First-principles data

Crystal; Space group; System; Theory; Surface energy per unit area [J/m^2]
orthorhombic LiK2RbGe3Si; P212121, no. 19; (010) surface; r2SCAN; 0.35
tetragonal RuFeBaGe2; I-4m2, no. 119; (001) surface; r2SCAN; 0.80
orthorhombic Tl2RuLa5; Pbam, no. 55; (201) surface; r2SCAN; 0.73
HgGa6GeAs8; F-43m; (110) surface; r2SCAN; 0.58